Computed values

Q: What does PBE+D3 give for the (11-20) surface plane of rhombohedral GaAlO3 (gallium aluminum oxide) [R3c, No. 161] (7.4 Å slab)?
A: The ionization energy is 7.01 eV.

Q: What does r²SCAN give for the (010) surface plane of orthorhombic AgTlSe (silver thallium selenide) [Pnma, No. 62] (4.6 Å slab)?
A: The ionization energy is 4.04 eV.

Task: estimate the GGA-PBEsol result for the (11-20) surface of ScAlN2 [R-3m] (7.6 Å film).
Answer: ionization energy 3.78 eV

Task: estimate the rSCAN result for a nanosheet of AsSb2Sc3Se3Te6 (remark: doubtful).
Answer: ionization energy 6.17 eV

Task: estimate the LDA result for the (110) surface plane of zinc blende GeSn (11.0 Å thick hydrogen-passivated film).
Answer: ionization energy 4.60 eV

Q: What does LDA give for the (110) surface plane of 3C-carborundum (18.6 Å thick hydrogen-passivated film)?
A: The ionization energy is 5.20 eV.

Q: What does GGA-PBE give for a nanosheet of trigonal SeTeW [P-3m1, No. 164] (1 ML) (remark: doubtful)?
A: The ionization energy is 4.58 eV.

Task: estimate the GGA-PBE result for the (11-20) surface of Ge2SiC [P3m1] (7.2 Å film).
Answer: ionization energy 4.71 eV

Task: estimate the revPBE result for the (11-20) surface plane of trigonal CdMnTe2 (cadmium manganese telluride) [P-3m1, No. 164] (8.3 Å slab).
Answer: ionization energy 4.88 eV

Task: estimate the r²SCAN result for the (001) surface plane of tetragonal scandium orthoniobate [I4_1/a, No. 88] (10.6 Å slab).
Answer: ionization energy 7.93 eV

Q: What does GGA-PBE give for the (11-20) surface plane of trigonal CGeSi6 [P3m1, No. 156] (3.7 Å slab)?
A: The ionization energy is 5.14 eV.

Task: estimate the GGA-PBE result for the (0001) surface plane of hexagonal Sr3CrN3 (strontium chromium nitride) [P6_3/m, No. 176] (10.5 Å slab) (remark: doubtful).
Answer: ionization energy 2.52 eV